DFT results

When an iodine-for-sulfur substitution (I_S) in SnS2 (Fd-3m) (site fraction 1/32) is calculated with r²SCAN+D3(BJ)-ATM+SOC (remark: doubtful), the substitution energy is 0.59 eV.

We ran PBEsol+D3(BJ) on an antimony-for-selenium substitution (Sb_Se) in ZnSe (P42/mnm) (site fraction 1/16) (remark: doubtful: it includes the strain energy of another functional's geometry) and found that its substitution energy is 2.60 eV.

We ran r²SCAN on an iodine-for-tellurium substitution (I_Te) in Cs2NaLiTe2 (P-4m2) (site fraction 1/8) and found that its substitution energy is 1.16 eV.

We ran GGA-PBEsol on a mercury-for-silver substitution (Hg_Ag) (site 2 of 3) in Ni2AgIn (P-6m2) (site fraction 1/9) and found that its substitution energy is -0.51 eV.

When Pb substituting for Ga (site 2 of 4) in Ga4AlP3Sb2 (Cm) (1 in 12) is calculated with MS0 (remark: doubtful: it includes the strain energy of another functional's geometry), the substitution energy is 1.90 eV.

When an indium-for-platinum substitution (In_Pt) (next to 3 S and 3 Se) in a sheet of VPt3S4Se4 (site fraction 1/9) is calculated with HSE (remark: doubtful: it includes the strain energy of another functional's geometry), the substitution energy is 0.65 eV.

When a copper-for-ruthenium substitution (Cu_Ru) (next to 4 Al, 6 Ru and 4 Ta) in TaRu5Al4 (P4/mmm) (site fraction 1/20) is calculated with r²SCAN, the substitution energy is 1.24 eV.

We ran TM on a bromine-for-sulfur substitution (Br_S) (site 5 of 5) in Cd4Zn4S5Te3 (P3m1) (site fraction 1/15) (remark: doubtful: it includes the strain energy of another functional's geometry) and found that its substitution energy is 0.77 eV.

When a copper-for-gold substitution (Cu_Au) in HfAuN (R-3m) (site fraction 1/8) is calculated with HSE, the substitution energy is 0.89 eV.

We ran MACE-MPA-0 (machine-learned potential) on a tin-for-lead substitution (Sn_Pb) (5-fold site) in ordered Cs0.75Na0.25Pb (P21/m) (site fraction 1/16) and found that its substitution energy is -0.11 eV.

We ran GGA-PBEsol on a silver-for-iridium substitution (Ag_Ir) (next to 12 Ir) in NbIr7 (Fm-3m) (site fraction 1/28) (remark: doubtful) and found that its substitution energy is 1.11 eV.

When a molybdenum-for-titanium substitution (Mo_Ti) (14-fold site) in Ti3MnRh2 (P4/mmm) (site fraction 1/12) is calculated with PET-OMat-S (machine-learned potential), the substitution energy is 1.51 eV.